compound; symmetry; system; functional; remark; energy of defect formation with the Fermi level at the gap centre [eV]
anorpiment (As2S3); P-1; Ge on As's site, site 2i at 0.06 0.14 0.33, in the growth that favours it most; r2SCAN+rVV10 with HSE06 band edges; -; 0.76
orthorhombic SnSrO3; Pnma; Sn self-interstitial, defect formation energy minimized over growth conditions; r2SCAN with HSE06 band edges; further charges may be stable; 3.57
Ga2Cu2Te3S; C2; vanadium-for-Cu substitution, defect formation energy minimized over growth conditions; r2SCAN+rVV10 with HSE06 band edges; -; 1.83
antiperovskite BiSr3N; -; La-for-Sr substitution, defect formation energy minimized over growth conditions; r2SCAN+rVV10 with HSE06 band edges; -; -0.36
Nb3Bi7O18; P1; N-for-O substitution, Wyckoff position 1a at (0.24, 0.07, 0.16), chemical potentials most favourable to the defect; r2SCAN with HSE06 band edges; -; 2.94
Pt2SnS6; C2/m; Sb on Sn's site, in the growth that favours it most; r2SCAN+rVV10 with HSE06 band edges; -; 0.10
Ga2InN3; Cmc21; antisite N on the Ga sublattice, reservoirs: phases into which the host would decompose; r2SCAN with HSE06 band edges; -; 6.38
PtSi3As2; P1; Ge on As's site, site 1a at 0.44 0.69 0.31, in the growth that favours it most; r2SCAN with HSE06 band edges; -; 0.49
delafossite CuScO2; R-3m; Sc vacancy, in the growth that favours it most; r2SCAN with HSE06 band edges; further charges may be stable; 0.81
CdAl4As4Se; R3m; Al vacancy, site 3a at 0 0 0.59, in the growth that favours it most; r2SCAN with HSE06 band edges; further charges may be stable; 2.30
3C-SiC; F-43m; Al-for-C substitution, defect formation energy minimized over growth conditions; r2SCAN with HSE06 band edges; further charges may be stable; 6.89
MgHgCd2Se4; I-42m; Se vacancy, in the growth that favours it most; r2SCAN+rVV10 with HSE06 band edges; further charges may be stable; 1.88